formula & space group & case & theory & remark & result \\
\hline
FeTeSe & Pmn2$_1$ & -1% biaxial strain parallel to (001) & PET-OMat-S (machine-learned potential) & - & energy relative to the unstrained cell 3.013 meV/atom; mean in-plane stress, positive in tension -2.587 GPa \\
rock-salt silver bromide & Fm$\bar{3}$m & (111)-plane biaxial strain: +1%, cell clamped out of plane & DFT-r2SCAN & - & energy relative to the unstrained cell 1.223 meV/atom; mean in-plane stress, positive in tension 0.882 GPa \\
Ba2Zn3As2O2 & I4/mmm & +3% biaxial strain in the (100) plane, other dimensions held & DFT-PBEsol & doubtful & energy relative to the unstrained cell 13.46 meV/atom \\
BST50 & Fm$\bar{3}$m & (110)-plane biaxial strain: +2.4%, cell clamped out of plane & CHGNet 0.3.0 (machine-learned potential) & - & energy relative to the unstrained cell 15.97 meV/atom; mean in-plane stress, positive in tension 8.092 GPa \\
In$_2$GaSb$_3$ & Pm & +3% axial strain in the [001] direction & DFT-PBE & - & energy relative to the unstrained cell 6.352 meV/atom; uniaxial stress, positive in tension 2.001 GPa \\
half-Heusler ZrCoBi & - & +3% biaxial strain parallel to (110) & CHGNet 0.3.0 (machine-learned potential) & - & energy relative to the unstrained cell 7.315 meV/atom; mean in-plane stress, positive in tension 1.654 GPa \\
Nb$_2$AsP & Imm2 & (001)-plane biaxial strain: +2%, cell clamped out of plane & RPBE & - & energy relative to the unstrained cell 16.99 meV/atom; mean in-plane stress, positive in tension 7.455 GPa \\
Pb$_3$S$_2$Se & P$\bar{3}$m1 & (0001)-plane biaxial strain: -3%, cell clamped out of plane & PET-OMat-S (machine-learned potential) & - & energy relative to the unstrained cell 17.82 meV/atom; mean in-plane stress, positive in tension -3.653 GPa \\
Al$_5$InSb$_6$ & P31m & (0001)-plane biaxial strain: +2%, cell clamped out of plane & DFT-PBE & - & energy relative to the unstrained cell 8.661 meV/atom; mean in-plane stress, positive in tension 2.120 GPa \\
manganese telluride & P6$_3$/mmc & +1% axial strain in the [11$\bar{2}$0] direction & MACE-MPA-0 (machine-learned potential) & not the ground state & energy relative to the unstrained cell 0.328 meV/atom; uniaxial stress, positive in tension 0.438 GPa \\
LiZnC$_{12}$ & P6/mmm & -0.8% biaxial strain parallel to (11$\bar{2}$0) & MACE-MPA-0 (machine-learned potential) & doubtful: it relaxed to a cell whose proportions differ from the given one's by over 8% & energy relative to the unstrained cell 1.627 meV/atom; mean in-plane stress, positive in tension -2.736 GPa \\
CsCl-type AuZn & - & -3.6% biaxial strain parallel to (001) & SevenNet-0 (machine-learned potential) & - & energy relative to the unstrained cell -1.688 meV/atom; mean in-plane stress, positive in tension 0.239 GPa \\
fluorite magnesium fluoride & Fm$\bar{3}$m & -2% axial strain in the [110] direction & DFT-PBE & - & energy relative to the unstrained cell 0.474 meV/atom; uniaxial stress, positive in tension -0.665 GPa \\
Ni3AgCu2Bi2 & Pmm2 & -2.4% uniaxial strain along [010], other dimensions held & SevenNet-0 (machine-learned potential) & - & energy relative to the unstrained cell 3.132 meV/atom; uniaxial stress, positive in tension -2.578 GPa \\
TaNb$_3$P$_4$ & C2 & +2.25% axial strain in the [100] direction & DFT-r2SCAN & - & energy relative to the unstrained cell 9.192 meV/atom; uniaxial stress, positive in tension 8.258 GPa \\
RbKNb$_2$O$_6$ & P4/mmm & +0.8% axial strain in the [001] direction & DFT-r2SCAN & - & energy relative to the unstrained cell 0.969 meV/atom; uniaxial stress, positive in tension 2.942 GPa \\
tungsten diselenide & - & sheet, +4% equibiaxial in-plane strain & DFT-PBE & - & energy relative to the unstrained cell 41.56 meV/atom; mean in-plane stress, positive in tension 4.853 N/m \\
LaBiAl2O6 & R32 & -3% biaxial strain in the (0001) plane & DFT-PBE & - & energy relative to the unstrained cell 27.99 meV/atom; mean in-plane stress, positive in tension -13.82 GPa \\
Ta2WMo3 & Amm2 & +4.5% shear strain between [001] and [100] & EAM (force field) & - & energy relative to the unstrained cell 11.35 meV/atom; shear stress 4.962 GPa \\
PbSi3C2Ge2 & Cmm2 & -2% uniaxial strain along [001] & PET-MAD-S 1.6 (machine-learned potential) & - & energy relative to the unstrained cell 2.046 meV/atom; uniaxial stress, positive in tension -2.023 GPa \\
tin ditelluride & Fd$\bar{3}$m & +1.5% biaxial strain parallel to (001) & AM05 & doubtful: it includes the strain energy of another functional's geometry & energy relative to the unstrained cell -1.664 meV/atom \\
Be$_2$Zn$_3$S$_3$Se$_2$ & R3m & -0.75% biaxial strain parallel to (0001) & PET-OMAD-S (machine-learned potential) & - & energy relative to the unstrained cell 1.003 meV/atom; mean in-plane stress, positive in tension -1.187 GPa \\
Cs$_2$Pb$_2$Br$_5$I & Cmmm & +1.6% biaxial strain parallel to (010) & PET-OMat-S (machine-learned potential) & - & energy relative to the unstrained cell 2.967 meV/atom; mean in-plane stress, positive in tension 0.635 GPa \\
lead chloride & - & sheet, -0.5% uniaxial strain along the shortest lattice vector & PET-OMAD-S (machine-learned potential) & - & energy relative to the unstrained cell 0.067 meV/atom; uniaxial stress, positive in tension -0.082 N/m \\
SnPtS$_2$Se$_2$ & Pm & -1.2% axial strain in the [010] direction & PBE+D3(BJ) & - & energy relative to the unstrained cell 1.149 meV/atom; uniaxial stress, positive in tension -1.439 GPa \\
Sn7Si5 & P3m1 & +1.2% uniaxial strain along [11-20] & GFN1-xTB (tight binding) & - & energy relative to the unstrained cell 0.324 meV/atom; uniaxial stress, positive in tension 0.494 GPa \\
WMo & Cmmm & -0.75% biaxial strain parallel to (010) & DFT-PBE & doubtful & energy relative to the unstrained cell 3.079 meV/atom \\
indium sulfide & R$\bar{3}$m & -0.75% biaxial strain parallel to (0001) & DFT (LDA) & - & energy relative to the unstrained cell 1.141 meV/atom; mean in-plane stress, positive in tension -1.164 GPa \\
PbCdSeTe & R3m & +1.5% axial strain in the [11$\bar{2}$0] direction & SevenNet-0 (machine-learned potential) & - & energy relative to the unstrained cell 0.644 meV/atom; uniaxial stress, positive in tension 0.468 GPa \\
CaCu5-type YCu$_5$ & - & -1.5% biaxial strain parallel to (0001) & optB88-vdW & - & energy relative to the unstrained cell 4.173 meV/atom; mean in-plane stress, positive in tension -3.033 GPa \\
In$_2$GaAsSb$_2$ & Imm2 & (010)-plane biaxial strain: +3.6%, cell clamped out of plane & PET-OMat-S (machine-learned potential) & - & energy relative to the unstrained cell 23.51 meV/atom; mean in-plane stress, positive in tension 3.021 GPa \\
Sn$_3$GeO$_8$ & C2/m & +2% biaxial strain parallel to (001) & rigid-ion Morse (force field) & - & energy relative to the unstrained cell 9.822 meV/atom; mean in-plane stress, positive in tension 6.804 GPa \\